Simulation summary

Compound  Symmetry  Functional  Remark  Result
IrCdNa2F8  Cmmm, #65  r²SCAN  -  number of 4d electrons per cadmium atom in filled states 9.9; Cd 4d-band center vs. VBM (occupied states) -6.61 eV; number of 5d electrons per iridium atom in filled states 6.4; Ir 5d-band center vs. VBM (occupied states) -3.31 eV; number of 2p electrons per fluorine atom in filled states 5.6; F 2p-band center vs. VBM (occupied states) -4.06 eV
RhLi4SbO6  C2, #5  HSE  -  theoretical smallest direct gap 4.27 eV; theoretical Eg (with SOC) 4.19 eV; theoretical Eg^dir (with SOC) 4.26 eV
RhCo2YB2  Cmmm, #65  r²SCAN  metallic, and in good metals electrons carry most of the heat  K/G 1.65; P-wave velocity VP 6.91 km s⁻¹; shear wave velocity 4.00 km s⁻¹; mean sound speed 4.44 km s⁻¹; Debye temperature θD 585 K; minimum lattice contribution to the thermal conductivity 1.6 W m⁻¹ K⁻¹
Zr6Ga3C2N  C2/m  r²SCAN  -  formation energy per atom -0.98 eV atom⁻¹
AlGa3Ir2Ca2  Cm, #8  r²SCAN  -  formation energy per atom -0.69 eV atom⁻¹
Am3Mn4YO12  Pm, #6  r2SCAN+U  -  number of 4d electrons per yttrium atom in filled states 1.1; Y 4d-band center vs. EF (occupied states) -4.62 eV; number of 3d electrons per manganese atom in filled states 4.9; Mn 3d-band center vs. EF (occupied states) -4.57 eV; number of 6d electrons per americium atom in filled states 1.2; Am 6d-band center vs. EF (occupied states) -4.81 eV
GaInLa  Imma, #74  r²SCAN  -  avg. Bader charge (La) 1.45 e; avg. Bader charge (In) -0.77 e; avg. Bader charge (Ga) -0.68 e
Ca3Li4Si2N6  C2/m, #12  GW (G₀W₀@r2SCAN)  -  theoretical energy gap 4.30 eV
Rh5Sc6Si  Cmmm, #65  r²SCAN  -  L* (CIELAB colour) 69; a* (CIELAB colour) 10; b* 12; CIELAB chroma C* 15
InMnBiO6  P-31c, #163  r2SCAN+U  -  avg. Bader charge (Bi) 2.62 e; avg. Bader charge (Mn) 2.03 e; avg. Bader charge (In) 2.06 e; avg. Bader charge (O) -1.12 e
Zn4MgBa5  P4/mmm, #123  r²SCAN  -  Ba 5d PDOS at EF (states/eV/Ba atom) 0.93; Zn 3d PDOS at EF (states/eV/Zn atom) 0.005
CoLaCsO4  P2_1/m, #11  HSE  -  maximum magnitude of the atomic-sphere moment μ(Co) 3.02 μ_B; maximum magnitude of the atomic-sphere moment μ(O) 0.42 μ_B
PuAgF6  P-31c, #163  r2SCAN+U  -  avg. Bader charge (Ag) 0.98 e; avg. Bader charge (Pu) 2.93 e; avg. Bader charge (F) -0.65 e
MoCdTl2F6  Fm-3m, #225  r2SCAN+U  -  absorption cross section per particle volume (C_abs/V) for a small sphere immersed in water, 400 to 700 nm 14 μm²/μm³; absorption cross section per particle volume (C_abs/V) for a small sphere immersed in water, 700 to 1350 nm 22 μm²/μm³
RhZr6Se2  P-62m, #189  r²SCAN  -  number of 4d electrons per zirconium atom in filled states 3.1; Zr 4d-band center vs. EF (occupied states) -1.95 eV; number of 4d electrons per rhodium atom in filled states 8.2; Rh 4d-band center vs. EF (occupied states) -3.45 eV; number of 4p electrons per selenium atom in filled states 4.4; Se 4p-band center vs. EF (occupied states) -5.59 eV
NaBaNiH3  P63/mmc  r²SCAN  -  in-plane electron effective mass m*ab 1.0 m_e; electron m* (∥ c) 0.24 m_e